DFT results

crystal; space group; method; bulk modulus [GPa]
ZnFe6Si; #123; DFT (PBEsol); 205